DFT results

r²SCAN run on Ti7Co3 (#186), v(Ti) (q = 0) defect (site 1 of 3), 40-atom cell, Ti-rich finished: defect formation energy = 2.15 eV
MACE-MPA-0 (machine-learned potential) run on MgY5Sc4 (#123), Mg(i) (q = 0) defect, 40-atom cell, from the pure elements finished: defect formation energy = 1.66 eV
SevenNet-0 (machine-learned potential) run on K2PtTe2 (C2/m), neutral Pt vacancy, 35-atom cell, from the pure elements finished: defect formation energy = 0.93 eV
PET-OMAD-S (machine-learned potential) run on La4Zn3Bi8 (Fmm2), neutral La interstitial, 30-atom cell, from the pure elements finished: defect formation energy = 0.27 eV
r2SCAN+SOC run on TlHfS2F (#11), v(Hf) (q = 0) defect, 30-atom cell, from the pure elements (remark: doubtful: it includes the strain energy of another functional's geometry) finished: defect formation energy = 9.59 eV
r2SCAN+D3(BJ) run on RuZnSn4 (I4/mcm), neutral Zn-on-Ru antisite, 24-atom cell, from the pure elements finished: defect formation energy = 3.11 eV
rev-vdW-DF2 run on Pd2NiTe6 (#162), v(Pd) (q = 0) defect, 27-atom cell, from the pure elements (remark: doubtful: it includes the strain energy of another functional's geometry) finished: defect formation energy = 1.42 eV
MACE-MPA-0 (machine-learned potential) run on HfNb2TiO8 (#6), v(Nb) (q = 0) defect (site 2 of 2), 24-atom cell, from the pure elements finished: defect formation energy = 4.33 eV
HSE run on K4AuCuAs2 (C2/m), neutral K vacancy, 32-atom cell, from the pure elements (remark: doubtful: it includes the strain energy of another functional's geometry) finished: defect formation energy = 1.59 eV
r2SCAN+rVV10 run on Zr3NbS8 (R-3m), neutral S interstitial, 24-atom cell, from the pure elements (remark: doubtful: it includes the strain energy of another functional's geometry) finished: defect formation energy = 0.88 eV
SOGGA run on PdAg2 (#62), v(Ag) (q = 0) defect (site 1 of 2), 36-atom cell, Pd-rich (remark: doubtful: it includes the strain energy of another functional's geometry) finished: defect formation energy = 1.50 eV
GGA-PBEsol run on Cd4SnS5 (#139), v(Cd) (q = 0) defect (site 2 of 2), 50-atom cell, from the pure elements finished: defect formation energy = 0.99 eV
r2SCAN+D4 run on Ga2Al2P3Sb (#38), v(P) (q = 0) defect (site 2 of 2), 32-atom cell, from the pure elements (remark: doubtful: it includes the strain energy of another functional's geometry) finished: defect formation energy = 4.27 eV
r²SCAN run on CaMg2Co9 (R-3m), neutral Mg-on-Co antisite (site 2 of 3), 36-atom cell, from the pure elements finished: defect formation energy = 0.81 eV
r2SCAN+SOC run on Pd6InSb (#123), v(Sb) (q = 0) defect, 32-atom cell, from the pure elements (remark: doubtful: it includes the strain energy of another functional's geometry) finished: defect formation energy = 3.34 eV
GGA-PBEsol run on MgB2GeO6 (#148), v(O) (q = 0) defect, 40-atom cell, from the pure elements finished: defect formation energy = 5.60 eV
PBEsol+D3(BJ) run on In2GaP3 (#146), P(Ga) (q = 0) defect (site 2 of 2), 24-atom cell, from the pure elements (remark: doubtful: it includes the strain energy of another functional's geometry) finished: defect formation energy = 2.49 eV
HSE run on Pb6S3Se2Te (#164), Se(S) (q = 0) defect (site 2 of 2), 36-atom cell, from the pure elements finished: defect formation energy = -0.07 eV
DFT-LDA run on InGa3Se4 (Pmm2), neutral Se vacancy (site 1 of 4), 32-atom cell, from the pure elements (remark: doubtful: it includes the strain energy of another functional's geometry) finished: defect formation energy = 3.15 eV
HSE run on In3Al5PAs7 (#6), v(Al) (q = 0) defect (site 2 of 5), 32-atom cell, from the pure elements (remark: doubtful: it includes the strain energy of another functional's geometry) finished: defect formation energy = 4.67 eV
GGA-PBEsol run on InGa5As6 (#115), v(Ga) (q = 0) defect (site 3 of 3), 24-atom cell, from the pure elements finished: defect formation energy = 3.17 eV
WC run on Ga8NP7 (#146), Ga(P) (q = 0) defect (site 3 of 3), 32-atom cell, from the pure elements (remark: doubtful: it includes the strain energy of another functional's geometry) finished: defect formation energy = 1.03 eV
GGA-PBEsol run on Ta3Ni (#223), v(Ni) (q = 0) defect, 32-atom cell, Ni-rich finished: defect formation energy = 3.79 eV
GGA-PBEsol run on TiHf4NbC6 (#156), Nb(Ti) (q = 0) defect, 48-atom cell, from the pure elements finished: defect formation energy = 0.11 eV
vdW-DF3-opt2 run on VW (#221), B(i) (q = 0) defect, 32-atom cell, W-rich (remark: doubtful: it includes the strain energy of another functional's geometry) finished: defect formation energy = 0.88 eV
PET-OMat-S (machine-learned potential) run on Y12Ni6Sn (#204), Sn(Ni) (q = 0) defect, 38-atom cell, from the pure elements finished: defect formation energy = 0.20 eV
GGA-PBEsol run on HfV3C4 (#166), Va(V) (q = 0) defect (site 1 of 2), 32-atom cell, from the pure elements finished: defect formation energy = 6.19 eV
SevenNet-0 (machine-learned potential) run on InGa4NAs4 (#8), v(Ga) (q = 0) defect (site 3 of 4), 30-atom cell, from the pure elements finished: defect formation energy = 1.93 eV
GGA-PBEsol run on Sr2AuZn3 (#69), Au(i) (q = 0) defect, 36-atom cell, from the pure elements finished: defect formation energy = 0.14 eV
BEEF-vdW run on In9Sn2Bi (#123), C(i) (q = 0) defect, 24-atom cell, from the pure elements (remark: doubtful: it includes the strain energy of another functional's geometry) finished: defect formation energy = 3.53 eV
HSE run on LaAgSeTe (#166), v(Ag) (q = 0) defect, 32-atom cell, from the pure elements (remark: doubtful: it includes the strain energy of another functional's geometry) finished: defect formation energy = 1.14 eV
HSE run on BaBiBO4 (P-1), neutral B vacancy, 28-atom cell, from the pure elements finished: defect formation energy = 9.78 eV